- tetragonal CaCoPdGe2(100) in I-4m2, film thickness 6.1 Å: GGA-PBEsol mean distance to the nearest neighbour 2.490 Å, distance between the film's outermost nuclei 4.563 Å, shortest distance between two atoms 2.280 Å
- TaNb2Mn3 in P4/mmm, (110) surface, 4.3 Å film: PET-OMat-S (machine-learned potential) surface energy 2.34 J/m²
- tetragonal CaAgZnSi2 in I-4m2, neutral v_{Ag}, 25 atoms per supercell, pure elements as reference: r²SCAN formation energy 0.88 eV
- monoclinic calcium metavanadate in C2/m, Cr_{V}, x_Cr = 8.33%: r²SCAN net spin moment of the cell 1 μB, largest spin moment on one atom 0.823 μB
- CaMg8Rh4 in C2/m, neutral Rh vacancy, 26-atom cell, from the pure elements: GGA-PBEsol formation energy 1.83 eV
- tetragonal Sr2Rh3CuGa4 in P-4m2, neutral Ga_{Rh} (5-fold site), 30 atoms per supercell, pure elements as reference: SevenNet-0 (machine-learned potential) formation energy 0.51 eV
- hexagonal CsZnAs in P-6m2: r2SCAN+SOC volume 30.7 Å³ per atom
- monoclinic LiMgCl2Br(100) in P21/m, film thickness 12.5 Å: HISS+SOC (remark: doubtful: it includes the strain energy of another functional's geometry) surface energy 0.21 J/m²
- hexagonal Y6RuIn2 in P-62m, neutral In_{Y} (13-fold site), supercell size: 54 atoms: HSE density of states within about 0.4 eV of the Fermi level 0.784 states/eV per atom
- FeAuSb4 in P21/c, (010) surface, 6.4 Å film: HSE (remark: doubtful: it includes the strain energy of another functional's geometry) surface energy 0.41 J/m²
- Co2Pd2Ni5 in C2/m: SevenNet-0 (machine-learned potential) shear modulus (Hill average) 62.32 GPa, Young's modulus (Hill average) 170.4 GPa, highest zone-centre vibration of the computed cell 266.6 cm⁻¹, Poisson's ratio (Hill average) 0.367, longitudinal speed of sound in a polycrystal 5.551 km/s, transverse speed of sound in a polycrystal 2.543 km/s
- tetra-auricupride (AuCu): LDA+SOC density of states within about 0.4 eV of the Fermi level 0.291 states/eV per atom
- orthorhombic Al2PAs(100) in Pmn21, film thickness 9.8 Å: LDA (remark: doubtful: it includes the strain energy of another functional's geometry) surface energy 0.89 J/m²
- tetragonal SrTe3 in P-421m: r2SCAN+rVV10 electron effective mass 0.32 electron masses
- orthorhombic WMoSeTe3 in Pmn21, 2D sheet, 1-layer slab: r2SCAN+rVV10 hole mass (harmonic mean over directions) 0.539 m_e
- trigonal Mg2In7(10-10) in P-31m, film thickness 10.3 Å: HSEsol density of states within about 0.2 eV of the Fermi level 0.390 states/eV per atom
- distorted perovskite strontium hafnium sulfide: GGA-PBEsol formation energy -1.87 eV per atom
- monoclinic Ga3NPSb in C2: HISS density of states within about 0.4 eV of the Fermi level 0.071 states/eV per atom
- hexagonal Mg2MnNi3 in P63/mmc, neutral Mn_{Ni}, supercell size: 36 atoms: LDA density of states within about 0.4 eV of the Fermi level 0.686 states/eV per atom, spin polarisation near the Fermi level 4.60 %, net spin moment of the cell 25.91 μB, largest spin moment on one atom 3.352 μB
- tetragonal FePtPdCu in I-4m2, Pb_{Pd}, on 1 of 8 sublattice sites: r2SCAN+rVV10 density of states within about 0.4 eV of the Fermi level 0.435 states/eV per atom, spin polarisation near the Fermi level -45.13 %, largest spin moment on one atom 3.472 μB
- tetragonal Rh2AgSi(110) in P4/mmm, film thickness 8.1 Å: r²SCAN work function 4.81 eV
- orthorhombic Sr2Ga3(001) in Cmcm, film thickness 6.5 Å: LDA work function 2.62 eV
- hexagonal SrRuGe3(10-10) in P63/mmc, film thickness 10.6 Å: r²SCAN work function 3.57 eV
- triclinic Ag3Zn4Al4(100) in P-1, film thickness 9.4 Å: r²SCAN surface energy 1.05 J/m²
- Ba6SbAsCl2Br4 in I4/mmm: r²SCAN hole mass (harmonic mean over directions) 0.354 m_e, energy of mixing from Ba3AsClBr2 and Ba3SbClBr2 in the P4/mmm structure -2.519 meV/atom
- CoNi5Ge2 in Pbam: GGA-PBEsol density of states within about 0.4 eV of the Fermi level 0.845 states/eV per atom, spin polarisation near the Fermi level -23.77 %, largest spin moment on one atom 0.581 μB
- orthorhombic Ba2Sr3Ca in Amm2: PET-OMAD-S (machine-learned potential) bulk modulus 11 GPa
- monoclinic Pt2AuZn6(100) in C2/m, film thickness 8.1 Å: r2SCAN+SOC (remark: doubtful: it includes the strain energy of another functional's geometry) surface energy 1.47 J/m²
- hexagonal La2PtAs2 in P63/mmc: r²SCAN formation energy -1.62 eV per atom
- Cu2Sb-type manganese aluminum germanide, Co_{Al}, on 1 of 8 sublattice sites: HSE (remark: doubtful: it includes the strain energy of another functional's geometry) substitution energy 0.10 eV
- monoclinic In3GaP2Sb2 in Pm: mBEEF density of states within about 0.4 eV of the Fermi level 0.084 states/eV per atom
- PtSnS in Pca21, neutral Sn-on-Pt antisite, 24-atom cell: HSE calculated widest gap near the Fermi level 0.405 eV, calculated gap between filled and empty levels 0.405 eV